Calculated properties

We ran r²SCAN+rVV10 on an antiparallel bilayer of PtS2 midway between AbC AcB and AbC BaC stacking (sites lettered from the bottom, anions in capitals, doped by two symmetric gates, carriers at 300 K, atoms held fixed) (remark: not checked against measurements) and found that its electronic free energy relative to AbC AcB stacking with 3×10¹³ holes per cm² is 23.68 meV per unit cell, its electronic free energy relative to AbC AcB stacking with 1×10¹³ holes per cm² is 22.90 meV per unit cell, its electronic free energy relative to AbC AcB stacking with 0.3×10¹³ holes per cm² is 22.55 meV per unit cell, its electronic free energy relative to AbC AcB stacking with no carriers is 22.40 meV per unit cell, its electronic free energy relative to AbC AcB stacking with 0.3×10¹³ electrons per cm² is 22.35 meV per unit cell and its electronic free energy relative to AbC AcB stacking with 1×10¹³ electrons per cm² is 22.23 meV per unit cell.